crystal	space group	case	method	remark	result
tetragonal MoSi2	I4/mmm	Co replacing Mo at a stacking fault with (110) fault plane, R = 1/4[1-11]	DFT (r2SCAN)	-	Bader charge of Co (on the site nearest the fault plane) -0.10 e; distance from Co to its nearest atom (on the site nearest the fault plane) 2.51 Å; Bader charge of Co (far from the fault) -0.04 e; distance from Co to its nearest atom (far from the fault) 2.582 Å; relaxation volume (far from the fault) -3.2 Å³
cubic Pt	Fm-3m	Co replacing Pt at the peak of the γ-surface path for a 1/6[11-2] displacement on (111)	DFT (r2SCAN)	this method probably overstates the magnetism	Bader charge of Co (on the site nearest the fault plane) 0.80 e; distance from Co to its nearest atom (on the site nearest the fault plane) 2.733 Å; Bader charge of Co (far from the fault) 0.80 e; distance from Co to its nearest atom (far from the fault) 2.735 Å; relaxation volume (far from the fault) -2.8 Å³
one Co atom on free-standing monolayer 1H-WSe2 with a vacancy of one W and all its six Se neighbours	-	where it lands	r2SCAN+rVV10	-	Bader charge of Co 0.10 e; Hirshfeld moment of Co 2.23 μB; net spin moment 1 μB; shortest Co-W distance 2.56 Å
cubic AlRu	Pm-3m	point defect Co_Ru	DFT (r2SCAN)	-	Bader charge of Co -1.24 e; magnetic moment of Co 0.25 μB; relaxation volume -3.3 Å³; shortest Co-Al distance 2.56 Å; shortest Co-Ru distance 2.96 Å
cubic Rh	Fm-3m	vacancy-mediated Co diffusion, substituting for Rh, as a complex with a vacant Rh site	DFT (r2SCAN)	-	Bader charge of Co (in the lowest state) 0.49 e; magnetic moment of Co (in the lowest state) 2.14 μB; relaxation volume (in the lowest state) -6.7 Å³; shortest Co-Rh distance (in the lowest state) 2.66 Å
bare Co(0001) slab	-	surface Co atom (bonded to 9 Co, and to Si and Cl of the adsorbate; 0.2 Å above the adsorbate-free surface's top heavy atom; one of 3 alike) beside reacted Si2Cl6 (split into Cl3Si2 (on Co) and 3 × Cl (on Co)), adsorption density 1.19 nm⁻²	r2SCAN on r2SCAN+rVV10 geometries	other products may be lower	Bader charge of Co (ground state) -0.01 e; Bader charge of Co (with the core hole, counting its charge) -0.09 e; local spin moment of Co (ground state) 1.61 μB; local spin moment of Co (with the core hole) 0.32 μB; range of the initial-state Co 2p3/2 shifts over the like atoms (highest less lowest) 0.06 eV
orthorhombic Si2Ti	Fddd	Co replacing Ti at a stacking fault with (001) fault plane, 1/4[110] translation, with b the shortest axis and c the longest	DFT (r2SCAN)	-	Bader charge of Co (on the site nearest the fault plane) -0.15 e; distance from Co to its nearest atom (on the site nearest the fault plane) 2.478 Å; Bader charge of Co (far from the fault) -0.14 e; distance from Co to its nearest atom (far from the fault) 2.468 Å; relaxation volume (far from the fault) -7.3 Å³
additional cobalt atom in the amorphous Si3N4 matrix	-	for q = +2, averaged over cells with only the lowest-energy site of each counted	DFT (r2SCAN)	a learned potential made the glass; the guest binds to a flaw of the glass in some cells	Bader charge of Co 1.16 e; net spin moment 3 μB